## Co diffusion along the Σ11 (332)[1-10] symmetric tilt grain boundary in fcc Cu
PBEsol results
remark: the same calculation in r2SCAN missed its lab check
relative stability of substitutional Co (energy above the lowest-energy Co state there): 0.00 eV
energy of the Co–vacancy pair on the Cu lattice sites above the Co ground-state configuration there: 0.67 eV
energy penalty for Co as an interstitial or interstitialcy relative to its most stable state there: 0.94 eV